1. ordered Cd0.625Hg0.375S [P3m1], P3m1 order with 38% unlike pairs: HSE onset of strong absorption (10 per μm) 2.655 eV, reflectance at 589 nm 19.76 %, refractive index at 589 nm 2.549, extinction coefficient at 589 nm 0.333, refractive index at 193 nm 2.260, extinction coefficient at 193 nm 1.145
2. BaLi4Sb2 [R-3m], +6.75% shear strain between [0001] and [11-20]: HSE onset of strong absorption (10 per μm) 2.028 eV, reflectance at 589 nm 36.20 %, refractive index at 589 nm 3.889, extinction coefficient at 589 nm 0.692, refractive index at 193 nm 1.003, extinction coefficient at 193 nm 1.975
3. thoreaulite (SnTa2O6): r²SCAN onset of strong absorption (10 per μm) 3.086 eV, reflectance at 589 nm 19.21 %, refractive index at 589 nm 2.561, extinction coefficient at 589 nm 0.000, refractive index at 193 nm 2.174, extinction coefficient at 193 nm 1.563 [observed: refractive index = 2.388 (at 589 nm, least principal value)]
4. YO2 [C2/m]: GGA-PBEsol onset of strong absorption (10 per μm) 4.630 eV, reflectance at 589 nm 13.03 %, refractive index at 589 nm 2.130, extinction coefficient at 589 nm 0.000, refractive index at 193 nm 2.577, extinction coefficient at 193 nm 0.675
5. Ca3Sn2GeF18 [R32]: GW (G0W0 from r2SCAN) onset of strong absorption (10 per μm) 10.80 eV, reflectance at 589 nm 2.160 %, refractive index at 589 nm 1.345, extinction coefficient at 589 nm 0.000, refractive index at 193 nm 1.387, extinction coefficient at 193 nm 0.000
6. rock-salt tin telluride, +1.5% uniaxial strain along [111], other dimensions held: M06-2X onset of strong absorption (10 per μm) 2.490 eV, reflectance at 589 nm 47.87 %, refractive index at 589 nm 5.491, extinction coefficient at 589 nm 0.000, refractive index at 193 nm 0.568, extinction coefficient at 193 nm 3.017 [observed: unstrained SnTe (Fm-3m): refractive index = 6.5]
7. CsIH6 [R-3m]: HSE onset of strong absorption (10 per μm) 2.514 eV, reflectance at 589 nm 20.83 %, refractive index at 589 nm 2.679, extinction coefficient at 589 nm 0.000, refractive index at 193 nm 0.961, extinction coefficient at 193 nm 1.786
8. SbNO2F6 [Cmmm], at 4 GPa: rev-vdW-DF2 onset of strong absorption (10 per μm) 4.217 eV, reflectance at 589 nm 6.836 %, refractive index at 589 nm 1.708, extinction coefficient at 589 nm 0.000, refractive index at 193 nm 1.953, extinction coefficient at 193 nm 0.363
9. ordered W0.75Mo0.25O3 [I4mm], +2.4% uniaxial strain along [100]: HSE onset of strong absorption (10 per μm) 2.601 eV, reflectance at 589 nm 19.05 %, refractive index at 589 nm 2.549, refractive index at 193 nm 1.995, extinction coefficient at 193 nm 1.530
10. Al3B3N3SbP2 [P31m]: GGA-PBEsol onset of strong absorption (10 per μm) 2.444 eV, reflectance at 589 nm 29.81 %, refractive index at 589 nm 3.401, extinction coefficient at 589 nm 0.116, refractive index at 193 nm 2.721, extinction coefficient at 193 nm 1.961
11. CuYS2 [P-4m2]: LDA onset of strong absorption (10 per μm) 2.219 eV, reflectance at 589 nm 33.37 %, refractive index at 589 nm 3.704, extinction coefficient at 589 nm 0.330, refractive index at 193 nm 2.003, extinction coefficient at 193 nm 1.685
12. lead telluride [P63/mmc], +2% uniaxial strain along [0001], other dimensions held: HSE onset of strong absorption (10 per μm) 1.937 eV, reflectance at 589 nm 52.98 %, refractive index at 589 nm 6.117, extinction coefficient at 589 nm 1.180, refractive index at 193 nm 0.818, extinction coefficient at 193 nm 2.096 [observed: unstrained PbTe (Fm-3m): refractive index = 5.5 (infrared)]
13. Ruddlesden-Popper barium orthostannate, +2% uniaxial strain along [110]: HSE onset of strong absorption (10 per μm) 5.252 eV, reflectance at 589 nm 9.972 %, refractive index at 589 nm 1.923, extinction coefficient at 589 nm 0.000, refractive index at 193 nm 2.341, extinction coefficient at 193 nm 0.363
14. AgS2TaO7 [Cmcm]: HSE06+D3(BJ) onset of strong absorption (10 per μm) 5.143 eV, reflectance at 589 nm 10.66 %, refractive index at 589 nm 1.970, extinction coefficient at 589 nm 0.000, refractive index at 193 nm 2.721, extinction coefficient at 193 nm 0.896
15. YScC3N6 [Cm]: DD-PBE0 onset of strong absorption (10 per μm) 4.539 eV, reflectance at 589 nm 13.94 %, refractive index at 589 nm 2.192, extinction coefficient at 589 nm 0.000, refractive index at 193 nm 2.396, extinction coefficient at 193 nm 1.319
16. ilmenite-type magnesium metasilicate, -3% biaxial strain in the (11-20) plane: TASK onset of strong absorption (10 per μm) 10.06 eV, reflectance at 589 nm 5.461 %, refractive index at 589 nm 1.610, extinction coefficient at 589 nm 0.000, refractive index at 193 nm 1.696, extinction coefficient at 193 nm 0.000 [observed: unstrained MgSiO3 (phase not stated): refractive index = 1.65 (at 589 nm)]
17. zincblende magnesium selenide, +1.5% biaxial strain in the (001) plane: HSE onset of strong absorption (10 per μm) 4.774 eV, reflectance at 589 nm 13.09 %, refractive index at 589 nm 2.134, extinction coefficient at 589 nm 0.000, refractive index at 193 nm 2.909, extinction coefficient at 193 nm 1.706 [observed: unstrained MgSe (rock salt, Fm-3m): refractive index = 2.44 (at 589 nm)]
18. LiBi2NbO6 [R3], R3 order with 67% unlike pairs: HSE12s (remark: doubtful: a label or description may not fit the structure that was computed) onset of strong absorption (10 per μm) 3.917 eV, reflectance at 589 nm 19.09 %, refractive index at 589 nm 2.552, extinction coefficient at 589 nm 0.000, refractive index at 193 nm 2.445, extinction coefficient at 193 nm 1.900
19. CuAu-ordered copper indium sulfide, -1.6% biaxial strain in the (001) plane: r²SCAN onset of strong absorption (10 per μm) 1.988 eV, reflectance at 589 nm 26.27 %, refractive index at 589 nm 2.978, extinction coefficient at 589 nm 0.575, refractive index at 193 nm 2.301, extinction coefficient at 193 nm 2.078 [observed: unstrained CuInS2 (chalcopyrite, I-42d): refractive index = 2.6]
20. MgHF [Pmn21]: LAK onset of strong absorption (10 per μm) 6.445 eV, reflectance at 589 nm 4.947 %, refractive index at 589 nm 1.572, extinction coefficient at 589 nm 0.000, refractive index at 193 nm 2.173, extinction coefficient at 193 nm 0.122
21. ordered MgS0.25Se0.5Te0.25 [Aem2]: HSE onset of strong absorption (10 per μm) 4.703 eV, reflectance at 589 nm 13.76 %, refractive index at 589 nm 2.179, extinction coefficient at 589 nm 0.000, refractive index at 193 nm 2.572, extinction coefficient at 193 nm 1.770
22. Li2TaBiO6 [R3], +4.5% shear strain between [0001] and [11-20]: GGA-PBEsol onset of strong absorption (10 per μm) 2.182 eV, reflectance at 589 nm 28.69 %, refractive index at 589 nm 3.272, extinction coefficient at 589 nm 0.320, refractive index at 193 nm 1.695, extinction coefficient at 193 nm 1.217
23. In2Al6Sb5As3 [P3m1]: HSE onset of strong absorption (10 per μm) 2.688 eV, reflectance at 589 nm 32.13 %, refractive index at 589 nm 3.609, extinction coefficient at 589 nm 0.160, refractive index at 193 nm 1.146, extinction coefficient at 193 nm 2.478
24. Cu2SO3 [P21/c], +1.6% biaxial strain in the (010) plane: r²SCAN onset of strong absorption (10 per μm) 2.673 eV, reflectance at 589 nm 19.67 %, refractive index at 589 nm 2.593, extinction coefficient at 589 nm 0.051, refractive index at 193 nm 1.846, extinction coefficient at 193 nm 0.809
25. Yb4Sb2O [I4/mmm]: GGA-PBEsol onset of strong absorption (10 per μm) 1.550 eV, reflectance at 589 nm 34.96 %, refractive index at 589 nm 3.588, extinction coefficient at 589 nm 1.009, refractive index at 193 nm 1.329, extinction coefficient at 193 nm 1.815
26. YLuAl2O6 [P-3m1]: SCAN onset of strong absorption (10 per μm) 5.780 eV, reflectance at 589 nm 9.988 %, refractive index at 589 nm 1.924, extinction coefficient at 589 nm 0.000, refractive index at 193 nm 2.433, extinction coefficient at 193 nm 0.359
27. YInCu2Te4 [P2/m]: evGW@r2SCAN onset of strong absorption (10 per μm) 1.591 eV, reflectance at 589 nm 37.74 %, refractive index at 589 nm 3.769, extinction coefficient at 589 nm 1.213, refractive index at 193 nm 1.524, extinction coefficient at 193 nm 2.163
28. Cu2ZnSiSSe3 [Cm]: LC-ωPBE (remark: doubtful: the result may have an error that comes from the set-up or the analysis) onset of strong absorption (10 per μm) 6.715 eV
29. magnesium acetylide [P42/mnm], -0.8% biaxial strain in the (001) plane: MS2 onset of strong absorption (10 per μm) 4.827 eV, reflectance at 589 nm 14.06 %, refractive index at 589 nm 2.200, extinction coefficient at 589 nm 0.000, refractive index at 193 nm 2.482, extinction coefficient at 193 nm 2.044
30. wurtz-stannite Ag2HgGeS4 [Pmn21]: HSE12s onset of strong absorption (10 per μm) 2.906 eV, reflectance at 589 nm 22.93 %, refractive index at 589 nm 2.815, extinction coefficient at 589 nm 0.236, refractive index at 193 nm 2.369, extinction coefficient at 193 nm 1.391
31. Zn2Hg2SSe2Te [Amm2]: B1WC (remark: doubtful: the run may have ended in a false, metastable or unconverged electronic or spin state) onset of strong absorption (10 per μm) 2.027 eV, reflectance at 589 nm 30.34 %, refractive index at 589 nm 3.348, extinction coefficient at 589 nm 0.565, refractive index at 193 nm 1.985, extinction coefficient at 193 nm 1.732
32. SeO2 [Pmc21], +1.5% biaxial strain in the (100) plane, other dimensions held: r2SCAN+D3(BJ) onset of strong absorption (10 per μm) 4.464 eV, reflectance at 589 nm 13.26 %, refractive index at 589 nm 2.145, extinction coefficient at 589 nm 0.000, refractive index at 193 nm 2.193, extinction coefficient at 193 nm 1.367 [observed: unstrained SeO2 (P42/mbc): refractive index = 1.76 (at 589 nm)]